hydroxylated α-cristobalite SiO2(101) (single silanols, 4.9 OH/nm²), band of the antisymmetric deformation of CH3 bonded to Hf (mixed with the bend of CH bonded to two C and Hf; 2 modes per cell) at the reacting site after the step O-H* + Hf(MeCp)2Me(OMe) → O-Hf(MeCp)Me(OMe)* + MeCpH, 1.6 nm² cell / DFT (PBEsol) (remark: not checked against measurements; the product may have lower forms) / integrated IR absorption intensity per cell, polarised along the surface normal: 1.8 km/mol